Simulation summary

Compound, Space group, Case, Functional, Remark, Result
ZrB2 (zirconium diboride), P6/mmm, K substitutional on Zr (K_Zr), r2SCAN, not checked against measurements; may not be converged with the cell's size, heat of solution of potassium (references: bulk K and bulk Zr) 7.23 eV
Ti3SiC2 (titanium silicon carbide), P6_3/mmc, Pt in an interstitial position (Pt_i), optB86b-vdW on r2SCAN geometries, not checked against measurements, E_sol(Pt) vs. bulk Pt 0.21 eV